Calculated properties

* GeBi2Se4 in R-3m, rhombohedral, under 1.5 GPa pressure: rVV10 volume 27.3 Å³ per atom
* calcium metaniobate in C2/m, monoclinic: GGA-PBEsol shear modulus (Hill average) 49.87 GPa, Young's modulus (Hill average) 128.4 GPa, Poisson's ratio (Hill average) 0.287, longitudinal speed of sound in a polycrystal 6.194 km/s, transverse speed of sound in a polycrystal 3.384 km/s
* In6N2P2SbAs in P1, triclinic: PET-MAD-S 1.6 (machine-learned potential) lowest optical phonon at the zone centre (negative if imaginary) 50.57 cm⁻¹
* molybdenum diarsenide in C2/m, monoclinic, shear strain of +4.5% between the [001] and [010] directions: r²SCAN lowest optical phonon at the zone centre (negative if imaginary) 132.5 cm⁻¹
* CoNiAs in P-62m: GGA-PBEsol volume 11.7 Å³ per atom
* MgLu2Zn in P4/mmm, on the lattice of MgLa2Zn: r²SCAN lowest optical phonon at the zone centre (negative if imaginary) 56.61 cm⁻¹, resistivity from phonons at 300 K (in the basal plane) 31.71 μΩ cm, resistivity from phonons at 300 K (along c) 32.96 μΩ cm, electron-phonon coupling constant λ 0.479, electrons' mean free path at 300 K 5.181 nm
* VPtS3Te in P3m1: rVV10 elastic constant C13 19.28 GPa, elastic constant C33 40.52 GPa, elastic constant C44 10.41 GPa, largest spin moment on one atom 1.177 μB, Poisson's ratio (Hill average) 0.301
* 2H-YCuO2: PET-OMat-S (machine-learned potential) mean lattice thermal conductivity at 300 K 18.22 W/(m K), lattice thermal conductivity across the c axis at 300 K 15.29 W/(m K), lattice thermal conductivity along the c axis at 300 K 24.09 W/(m K), mean lattice thermal conductivity at 300 K with a single isotope of each element 18.35 W/(m K)
* CsRbPb2Br6 in Pmn21, orthorhombic: MACE-MPA-0 (machine-learned potential) bulk modulus 12 GPa
* In3BN4 in P-43m, cubic: GFN1-xTB (tight binding) longitudinal speed of sound in a polycrystal 5.195 km/s, transverse speed of sound in a polycrystal 2.646 km/s, elastic Debye temperature 366.1 K
* Si2Ge3 in R-3m: GGA-PBEsol volume 21.6 Å³ per atom
* In2ZnGeN4 in Pm, monoclinic: SCAN+rVV10 volume 13.5 Å³ per atom
* InGaS2 in R3m, rhombohedral, under biaxial strain of -2% in the (0001) plane: LDA volume 22.1 Å³ per atom
* chalcopyrite magnesium silicon phosphide in I-42d, tetragonal: LDA (remark: doubtful: it includes the strain energy of another functional's geometry) formation energy -0.43 eV per atom
* CoSnF6 in R-3, rhombohedral: PBEsol+SOC largest spin moment on one atom 2.682 μB, largest orbital moment on one atom, in size 0.170 μB
* CdZn3W4O16 in P2, monoclinic: GGA-PBEsol formation energy -1.96 eV per atom